DFT results

With r2SCAN+D3(BJ), we obtain for Hf2N2O (C2/m) an enthalpy of formation of -2.43 eV/atom. With SevenNet-l3i5 (machine-learned potential), we obtain for monoclinic InTaO4 an enthalpy of formation of -2.35 eV/atom. With rVV10, we obtain for Co5SbTe2 (I4/mmm) an enthalpy of formation of 0.05 eV/atom. Calculations on Hf2SnPtS8 (C2/m) with HSE06 yield an enthalpy of formation of -1.03 eV/atom. Calculations on Pd5Al (P4/mmm, No. 123) with MS1 yield an enthalpy of formation of -0.42 eV/atom. With HSE06, we obtain for Ti5Ta (P-62m, No. 189) (remark: doubtful: it includes the strain energy of another functional's geometry) an enthalpy of formation of 0.06 eV/atom. Calculations on RbYSTe (R3m, No. 160) with RPA@r2SCAN yield an enthalpy of formation of -1.92 eV/atom. With MS1, we obtain for LiTiRhGe (F-43m) an enthalpy of formation of -0.81 eV/atom. With PET-OMat-S (machine-learned potential), we obtain for TaPt2Ni (I-4m2, No. 119) an enthalpy of formation of -0.61 eV/atom. Calculations on ordered W0.5Mo0.5Si (P-6m2, No. 187) with HSE06 (remark: doubtful: it includes the strain energy of another functional's geometry) yield an enthalpy of formation of -0.19 eV/atom. With r²SCAN, we obtain for PbMg4TeS2Se2 (Cm) an enthalpy of formation of -1.24 eV/atom. With PET-MAD-S 1.6+D3(BJ) (machine-learned potential), we obtain for ordered Li3Sb0.5As0.5 (P4/nmm, No. 129) (superlattice, 2/2 stacking) an enthalpy of formation of -0.80 eV/atom.